Simulation summary

AM05 predicts that Ag2Al2STe3 (space group P1) (P1 order with 42% unlike pairs) has a harmonic average of the effective mass of holes over crystal directions of 0.336 m_0.

revPBE0 gives Cs4IrS4 (space group C2/m) (+3% uniaxial strain along [100]) (remark: not the ground state) a net magnetic moment μ of 0.3 Bohr magnetons per atom.